Calculated properties

r²SCAN run on BaCdW2O8 [I-4m2] finished: enthalpy of formation = -2.33 eV atom⁻¹
r2SCAN+SOC run on LiLuAg [P-62m] finished: average volume per atom = 20.8 Å³ per atom
HSE run on Ti6PtSn2 [P-62m] finished: density of states N(E) averaged over approximately EF ± 0.2 eV = 0.609 states/eV per atom
r²SCAN run on ordered Cs0.5Rb0.5LaO2 [P-6m2] finished: average volume per atom = 20.4 Å³ per atom
PET-OMAD-S (machine-learned potential) run on Al7P4Sb3 [R3m], on the lattice of Ga7P4Sb3 finished: frequency of the lowest Γ-point optical mode (negative values denote imaginary frequencies) = 33.64 1/cm
mBEEF run on Sc2In3AlN6 [C2/m] (remark: doubtful: it includes the strain energy of another functional's geometry) finished: enthalpy of formation = -0.74 eV atom⁻¹
rVV10 run on Hf2SSe2Te [P3m1] finished: single-crystal elastic constant C33 = 42.56 GPa, single-crystal elastic constant C44 = 10.58 GPa, Poisson's ratio (Hill) = 0.242
GGA-PBEsol run on ordered Cs1.5Rb0.5AgP [Pm] finished: frequency of the lowest Γ-point optical mode (negative values denote imaginary frequencies) = 41.32 1/cm
TPSS run on Nb6PdRh [Pm-3] finished: density of states N(E) averaged over approximately EF ± 0.4 eV = 1.000 states/eV per atom
r2SCAN+rVV10 run on SnPtS2Se2 [C2/m] finished: average volume per atom = 23.3 Å³ per atom
AM05 run on Pb2TiNbO6 [P4/mmm], -1% biaxial strain in the (001) plane finished: density of states N(E) averaged over approximately EF ± 0.2 eV = 0.239 states/eV per atom
r²SCAN run on beta-TaNO [P2_1/c], -2% biaxial strain in the (001) plane finished: static dielectric constant κ = 23.9